Co on B's site in BN in F-43m (with the pure elements as reservoirs) was studied in hybrid DFT (HSE06) (remark: a hybrid suits this metal reservoir poorly; not checked against measurements), where its formation energy with Fermi level in mid gap equals 5.91 eV, its most stable charge with Fermi level in mid gap equals -1 e, its formation energy with Fermi level at valence band top (charge +2) equals 5.65 eV, its formation energy with Fermi level at valence band top (charge +1) equals 5.66 eV, its formation energy with Fermi level at valence band top (charge 0) equals 6.66 eV and its formation energy with Fermi level at valence band top (charge -1) equals 8.80 eV.
A surface O atom (bonded to 2 Si, and to Mg of the adsorbate; 1.7 Å below the adsorbate-free surface's top heavy atom) beside the adsorbed product of the step Mg-O-H* + HfCl4 → Mg-O-HfCl3* + HCl (earlier: MgCp2 binds at O-H and loses Cp as CpH, then H2O replaces the grafted group's Cp with OH, releasing CpH) on α-cristobalite SiO2(101) with 4.9 single silanols per nm² (coverage 0.61 per nm²) was studied in PBEsol ΔSCF on r²SCAN+rVV10 geometries (remark: its lab check passed, but had no case like this; the product may have lower forms), where its core-level O 1s binding energy (from the vacuum level of the adsorbate-free surface, calibrated to one measured line) equals 538.69 eV and its core-level O 1s binding-energy shift (relative to the substrate's own line) equals 0.75 eV.
fragmentation of a free CrI molecule into the Cr⁻ anion and atomic iodine upon electron capture was studied in CCSD(T)//ωB97X-D3(BJ) (remark: not checked against measurements; includes a large, rough spin-orbit shift), where its thermochemical threshold energy at 0 K equals 2.02 eV.
Within rev-vdW-DF2, CH3C(CH)CH2 on W(110) is found to have a shortest bond from adsorbate C to surface W of 2.18 Å, a shortest bond from adsorbate H to surface W of 2.03 Å, a longest C-H bond length within the adsorbate of 1.16 Å and a longest C-C bond length within the adsorbate of 1.50 Å.